First-principles data

orthorhombic vanadium(III) fluoride (VF<sub>3</sub>) in Pnma, (001) surface, film 7.8 angstroms in thickness
functional: hybrid DFT (HSE06)
remark: doubtful: the result may owe much to the strain of another method's geometry
theoretical band gap E<sub>g</sub>: 0.75 eV

ZrTa2N in P4/nmm
functional: DFT-PBEsol
theoretical band gap E<sub>g</sub>: 0.00 eV

orthorhombic LaAu<sub>3</sub>Al<sub>3</sub> in Pmmn, (010) surface, film 10.6 angstroms in thickness
functional: DFT (r2SCAN)
theoretical band gap E<sub>g</sub>: 0.00 eV

monoclinic Mn<sub>2</sub>Zn<sub>5</sub> in C2/c, (100) surface, film 11.7 angstroms in thickness
functional: r2SCAN+rVV10
remark: not the ground state
theoretical band gap E<sub>g</sub>: 0.00 eV

orthorhombic LiPoSeS in F222
functional: hybrid DFT (HSE06)
theoretical band gap E<sub>g</sub>: 0.00 eV

monoclinic Rb<sub>2</sub>SrSn<sub>2</sub>Se<sub>4</sub> in C2/m
functional: hybrid DFT (HSE06)
theoretical band gap E<sub>g</sub>: 1.18 eV

Li2PtF6 in P42/mnm
functional: HISS
theoretical band gap E<sub>g</sub>: 5.97 eV

tetragonal Cr<sub>3</sub>Ru in P4/mmm, (110) surface, film 8.0 angstroms in thickness
functional: DFT-PBEsol
remark: doubtful
theoretical band gap E<sub>g</sub>: 0.00 eV
measured: bulk Cr3Ru (Cr3Si type, Pm-3n): band gap 0 eV (a metal, no gap)

tetragonal Ti<sub>2</sub>WNi in P4/mmm, (110) surface, film 4.4 angstroms in thickness
functional: hybrid DFT (HSE06)
theoretical band gap E<sub>g</sub>: 0.00 eV

orthorhombic Ag<sub>2</sub>GeTe<sub>3</sub> in Imm2, (010) surface, film 13.1 angstroms in thickness
functional: DFT-PBEsol
theoretical band gap E<sub>g</sub>: 0.00 eV
measured: bulk Ag2GeTe3 (phase not stated): band gap 0.25 eV (existence of the compound disputed)

trigonal BaYPd<sub>2</sub>Ga<sub>2</sub> in P-3m1, (11-20) surface, film 6.8 angstroms in thickness
functional: hybrid DFT (HSE06)
theoretical band gap E<sub>g</sub>: 0.00 eV

monoclinic PbCd<sub>2</sub>ZnSe<sub>4</sub> in Cm, (010) surface, film 10.6 angstroms in thickness
functional: hybrid DFT (HSE06)
theoretical band gap E<sub>g</sub>: 1.83 eV

rhombohedral ZnPS<sub>3</sub> in R-3
functional: rVV10
theoretical band gap E<sub>g</sub>: 1.74 eV
measured: ZnPS3 (C2/m): optical gap 3.4 eV

Mg2HgZnTe4 in P3m1, (11-20) surface, 11.2 Å film
functional: hybrid DFT (HSE06)
theoretical band gap E<sub>g</sub>: 2.19 eV

monoclinic PdGeBi in C2/m, (100) surface, film 8.8 angstroms in thickness
functional: hybrid DFT (HSE06)
theoretical band gap E<sub>g</sub>: 0.00 eV

rhombohedral IrRh<sub>2</sub>In<sub>4</sub> in R-3m, (10-11) surface, film 7.7 angstroms in thickness
functional: r2SCAN+SOC
theoretical band gap E<sub>g</sub>: 0.00 eV